Calculated properties

| formula | system | theory | remark | result |
|---|---|---|---|---|
| Ni substituting for one W atom at a depth of 5.1 Å in Si-terminated tetragonal WSi2(112) | - | BEEF-vdW on rescaled rev-vdW-DF2 geometries | the same calculation in rev-vdW-DF2 missed its lab check on pure metals | substitutional defect formation energy E_f (μ_Ni from ferromagnetic bulk Ni, μ_W from bulk W) 1.36 eV |
| amorphous phase of In-Ga-Zn-O with 3:1:2 cation stoichiometry | In atom (neighbours O at 2.09, 2.09, 2.10 and 2.19 Å; nearest metal In at 2.98 Å; 2.17 Å from the defect) at an O vacancy (charge +1; the missing O was bonded to 3 In and 1 Ga; nearest metals In at 2.0 Å, In at 2.2 Å, In at 2.3 Å, Ga at 2.9 Å and Zn at 3.2 Å) | r2SCAN | not checked against measurements; a learned potential made the glass; this method's Ga and In couplings were 30 to 70% too small in two measured radicals; the isotropic part lacks core polarization; this form is never the stable one in HSE06 | isotropic hyperfine constant A_iso of ¹¹⁵In 962 MHz; principal value of A(¹¹⁵In) with the smallest magnitude 905 MHz; intermediate-magnitude principal value of the ¹¹⁵In hyperfine tensor 910 MHz; ¹¹⁵In hyperfine coupling tensor principal component (largest in magnitude) 1071 MHz |
| H-precovered AlN(0001), reaction site excepted | reaction Cl* → Cl(g) (desorption of a radical) at a surface Al atom, H on three top atoms in four, a neighbouring Al bears H, 1.00 nm² cell | ωB97M-V//r2SCAN+rVV10 | not checked against measurements | desorption energy, ΔE_des 5.56 eV |
| AlBrCl2 adsorbed on the Al/Sc-terminated Al3Sc(111) surface | - | rev-vdW-DF2 | - | d_max(Al-Cl) within the adsorbate 2.24 Å |
| amorphous phase of In-Ga-Zn-O with 5:1:3 cation stoichiometry | Zn atom (bonded to 4 O; 3.69 Å from the defect) at an O vacancy holding one H (charge +1; as H on metal; the missing O was bonded to 2 In and 2 Zn; nearest metals Zn at 1.7 Å, In at 2.5 Å, In at 2.7 Å, Zn at 2.8 Å and Ga at 3.1 Å) | LAK on r2SCAN geometries | such values missed their lab check; a learned potential made the glass; includes a lasting rearrangement of the glass | ⁶⁷Zn quadrupole coupling constant (C_Q) -26.8 MHz |
| BuOH adsorbed on amorphous SiO2 with 4.1 F per nm² | coverage 0.69 per nm², intact | r2SCAN+rVV10 | one small patch, and a learned potential made the glass; the surface is metastable, as it has a lower form | shortest non-bonded adsorbate H to surface F distance 2.33 Å |
| one Sn atom on free-standing graphene with a 21.8° tilt boundary of pentagons and heptagons | at the transition state for passing through | r2SCAN+rVV10 | the spin state depends on the k-mesh | Hirshfeld magnetic moment of Sn 0.04 μB; M_tot 1 μB |
| gas-phase reaction BiF2 → BiF + F | - | a collision-limit estimate on CCSD(T)//PBE0-D3(BJ) | not checked against measurements; spin-orbit coupling is treated only roughly | log10 k∞ (s⁻¹), upper bound, 200 °C -23.7; log10 k∞ (s⁻¹), upper bound, 300 °C -16.9; log10 k∞ (s⁻¹), upper bound, 400 °C -12.1 |
| a-InGaZnO4 obtained at a quenching rate of 3 K ps⁻¹ | In atom (neighbours O at 2.17, 2.17, 2.19, 2.24, 2.28 and 2.31 Å; nearest metal Ga at 3.14 Å; 3.12 Å from the defect) at interstitial H (charge +1; as a hydroxyl; nearest metals Ga at 2.3 Å, In at 2.5 Å, In at 2.8 Å, In at 3.1 Å and Zn at 3.2 Å) | HSE06 ΔSCF on r2SCAN geometries | not checked against measurements; a learned potential made the glass; without the cell's charged background, about 0.2 eV higher per unit of positive charge | In 3d XPS binding energy shift vs. the mean over In atoms in the defect-free film 0.27 eV |
| amorphous HfO2 with 6.7×10¹⁴ OH/cm² | reaction Ru(tmm)(CO)3 → Ru(tmm)(CO)2* + CO (Ru(tmm)(CO)3 = tricarbonyl(trimethylenemethane)ruthenium) at a full inhibitor layer of bis(dimethylamino)dimethylsilane (bound by SiMe2(NMe2)2 + H* → SiC4H12N* + C2H7N; 1.7 per nm²), less one molecule per cell,, 1.19 nm² cell | rev-vdW-DF2//r2SCAN+rVV10 | not checked against measurements; a spectator ligand has slipped on or left its metal; one patch of a glass that a learned potential made | transition-state level, with the zero of energy at the separated reactants 1.07 eV; barrier height measured from the adsorbed state 1.82 eV; change in transition-state energy due to the inhibitor (inhibited − uninhibited, most favorable site on each) 0.18 eV |
| electron-impact cracking of CF3SF5 gas to SF5⁺ + CF3 + 2e⁻ | parent molecule: trifluoromethylsulfur pentafluoride | r2SCAN-D4//ωB97X-D3(BJ) | not checked against measurements | thermochemical reaction threshold ΔE(0 K) 12.30 eV |
| unsupported (110) nanosheet comprising 4 cationic layers of orthorhombic Pca21-ZrO2 | polar axis c, bare | r2SCAN+rVV10 | not checked against measurements | specific surface energy (mean of both faces) 1.80 J m⁻²; relative energy ΔE referenced to monoclinic P21/c bulk 1080.5 meV per cation; energy of the uncleaved crystal above the bulk monoclinic phase (space group P21/c) 34.8 meV per cation; vacuum-level difference ΔE_vac between the two sides (absolute value) 0.00 eV |
| CHCHCCHCH* → CHCHC* + C2H2* on Si-terminated PtSi(011) (b < a < c) | - | r2SCAN+rVV10//rev-vdW-DF2 | the same calculation in rev-vdW-DF2 missed its lab check | barrier height from the adsorbed reactant to the transition state 2.85 eV |
| CH3F adsorbed on Rh(211) | - | detailed balance with unit sticking on rev-vdW-DF2 | this method missed its lab check on binding energies | common logarithm of the desorption rate coefficient k_des in s⁻¹ at 200 °C 11.2; common logarithm of the desorption rate coefficient k_des in s⁻¹ at 300 °C 11.6; common logarithm of the desorption rate coefficient k_des in s⁻¹ at 400 °C 11.9 |
| AlMe2Cl adsorbed on hydroxylated bixbyite In2O3(111), with 3.4 bridging OH per nm² | coverage 0.56 per nm², intact | RPA+rSE@PBEsol//r2SCAN+rVV10 | not checked against measurements; counts from the monomer, though the vapour can be largely dimers; at best metastable, as a reacted form is lower in r2SCAN+rVV10 | adsorption energy E_ads (negative = exothermic) -2.54 eV |
| fluorinated α-Al2O3(0001) with 15.3 F/nm² | ligand transfer F* + AlCl(CH3)2 → Cl* + AlF(CH3)2, which hands Cl to a top Al atom (originally bonded to 3 O and 3 F; already with 1 Cl in place of as many F), 1.37 nm² cell | rev-vdW-DF2//r2SCAN+rVV10 | r2SCAN+rVV10 missed its lab check on barriers; a lower path may exist; a surface atom is also pulled from its site | barrier height measured from the adsorbed state 1.39 eV; relative energy of the transition state, with the separated reactants as zero 1.05 eV; reverse reaction barrier with an intermediate as the initial state 0.79 eV |